Calculated properties

r²SCAN gives Sr₂Cu₃O₄Br₂ [I4/mmm] (at 600 K) a third-order anharmonic force in classically sampled thermal configurations as a percent of the harmonic force of 28, a % of heat-carrying phonon scattering from 4ph processes of 17 and a percentage contribution of tunneling to thermal conductivity of 17.
r2SCAN+rVV10 gives W3MoS8 [P-6m2] (at 600 K) a third-order anharmonic force in classically sampled thermal configurations as a percent of the harmonic force of 17, a % of heat-carrying phonon scattering from 4ph processes of 9 and a percentage contribution of tunneling to thermal conductivity of 0.00.
r2SCAN+U gives Sr₂CrVO₆ [Fm3̄m] (at 600 K) a third-order anharmonic force in classically sampled thermal configurations as a percent of the harmonic force of 21, a % of heat-carrying phonon scattering from 4ph processes of 21 and a percentage contribution of tunneling to thermal conductivity of 17.
r²SCAN predicts that tolovkite (IrSbS) [P2₁3] (at 600 K) has a third-order anharmonic force in classically sampled thermal configurations as a percent of the harmonic force of 16, a % of heat-carrying phonon scattering from 4ph processes of 6 and a percentage contribution of tunneling to thermal conductivity of 1.
r²SCAN gives 2H-CuGaO₂ (at 300 K) a third-order anharmonic force in classically sampled thermal configurations as a percent of the harmonic force of 17, a % of heat-carrying phonon scattering from 4ph processes of 9 and a percentage contribution of tunneling to thermal conductivity of 1.
r²SCAN gives Ba₃Si₂B₆O₁₆ [P1̄] (at 300 K) a third-order anharmonic force in classically sampled thermal configurations as a percent of the harmonic force of 12, a % of heat-carrying phonon scattering from 4ph processes of 10 and a percentage contribution of tunneling to thermal conductivity of 11.
r²SCAN predicts that diopside-type CaMgGe₂O₆ (at 600 K) has a third-order anharmonic force in classically sampled thermal configurations as a percent of the harmonic force of 21, a % of heat-carrying phonon scattering from 4ph processes of 18 and a percentage contribution of tunneling to thermal conductivity of 33.
r²SCAN gives AuRhSnS3 [Cmcm] (at 300 K) a third-order anharmonic force in classically sampled thermal configurations as a percent of the harmonic force of 18, a % of heat-carrying phonon scattering from 4ph processes of 20 and a percentage contribution of tunneling to thermal conductivity of 9.